PbF2 (Fm-3m), started as Aea2 | PET-MAD-S 1.6 (machine-learned potential) | total-energy difference E − E_Pnma: -7.26 meV per atom
AgTe (F-43m) | PBE (remark: doubtful) | total-energy difference E − E_Pnma: 108.4 meV per atom